{"compound": "AgAlTe₂(103) [I4̄2d] grown on MoS₂(0001) [R3m]", "method": "r²SCAN+rVV10", "work of separation (WoS) [J/m2]": 0.23, "shortest distance across the interface [angstrom]": 2.65, "dipole-induced potential shift at the interface [eV]": 0.21}
{"compound": "Cmcm ZrSi2(021) on Pm-3m RuAl(100)", "method": "r²SCAN+rVV10", "work of separation (WoS) [J/m2]": 5.68, "shortest distance across the interface [angstrom]": 2.24, "contact potential difference (CPD) [eV]": 0.42}
{"compound": "WTe₂(001) [Pmn2₁] grown on TaSi₂(101̄0) [P6₄22]", "method": "r²SCAN+rVV10", "work of separation (WoS) [J/m2]": 1.27, "shortest distance across the interface [angstrom]": 2.73, "contact potential difference (CPD) [eV]": 0.81}
{"compound": "CuZn(110)/Ti-terminated TiB₂(0001) (aluminium diboride structure)", "method": "r²SCAN+rVV10", "interfacial cleavage energy [J/m2]": 4.09, "work of adhesion (capped at twice the metal surface energy) [J/m2]": 3.23, "equilibrium contact angle [°]": 0, "equilibrium interface separation deq [angstrom]": 2.14}
{"compound": "Ce(001) on WB(112) (α-MoB structure)", "method": "r²SCAN+rVV10", "interfacial cleavage energy [J/m2]": 3.47, "work of adhesion (capped at twice the metal surface energy) [J/m2]": 2.92, "equilibrium contact angle [°]": 0, "equilibrium interface separation deq [angstrom]": 2.16}
{"compound": "Ba₃Nb₂O₈(0001) [R3̄m] grown on AlN(101̄0) [P6₃mc]", "method": "r²SCAN+rVV10", "work of separation (WoS) [J/m2]": 1.79, "shortest distance across the interface [angstrom]": 1.93, "dipole-induced potential shift at the interface [eV]": -5.08}
{"compound": "W₅Si₃(101) [I4/mcm] grown on Ta₂C(011̄1) [P3̄m1]", "method": "r²SCAN+rVV10", "work of separation (WoS) [J/m2]": 4.56, "shortest distance across the interface [angstrom]": 2.15, "contact potential difference (CPD) [eV]": 0.20}
{"compound": "ZnTe(110) [F4̄3m] grown on GaP(110) [F4̄3m]", "method": "r²SCAN+rVV10", "work of separation (WoS) [J/m2]": 0.50, "shortest distance across the interface [angstrom]": 2.34, "dipole-induced potential shift at the interface [eV]": -0.15}